According to HSE, Ga on Si's site next to a vacancy of C in 4H-SiC (P63mc) (in its lowest form at each charge) (remark: not checked against measurements) has a relaxation volume in charge state 0 of 1.9 Å³, a dE_f/dε for biaxial strain in the (001) plane, tension positive, q = 0 of 60 meV/%, a strain derivative of the defect formation energy for uniaxial stress along [100] (tensile strain positive), charge state 0, minimum over defect orientations of 14 meV/% and a strain sensitivity of the defect formation energy under [100] uniaxial tensile stress, signed maximum over orientations (q = 0) of 43 meV/%.
According to DD-r2SCAN, a Ca-for-Y substitution complexed with a missing O atom in bixbyite Y2O3 (most favourable atomic arrangement for each defect charge) (remark: not checked against measurements) has a defect relaxation volume in charge state -1 at E_F = E_VBM of 4.4 Å³, a relaxation volume at charge -1, Fermi level at the bottom of the conduction band of -0.3 Å³, a minimum dE_f/dε over defect orientations for biaxial tensile strain in the (001) plane, q = -1, E_F at the VBM of -52 meV/%, a (dE_f/dε_∥)_max over orientations, (001) biaxial strain, tension positive, q = -1, E_F = E_VBM of -36 meV/%, a strain derivative of the defect formation energy for uniaxial stress along [110] (tensile strain positive), charge state -1, E_F at the VBM, minimum over defect orientations of -34 meV/% and a formation energy change per unit tensile strain under [110] uniaxial stress, highest value over orientations, q = -1, E_F at the valence band maximum of -3 meV/%.